Computed values

r2SCAN on HSE06 geometries gives a Cl atom occupying an O lattice site adjacent to a Ga atom occupying a Zr lattice site (ClO–GaZr) in monoclinic zirconia [P21/c, no. 14] (charge -1, spin 1/2, on the O site with 3 Zr at a mean 2.09 Å, about C1 symmetry, nucleus: Zr with 7 O at 2.05 to 2.30 Å, 5.64 Å from the atom with the most spin) (remark: hardly checked against measurements for such a metal; this charge is never the stable one; the orbital term is left out, and may be large; the isotropic part lacks core polarization; in a test radical the isotropic part was over 25% off the all-electron value) a b(⁹¹Zr) (axial hf coupling, A∥ = a + 2b) of 0.44 MHz.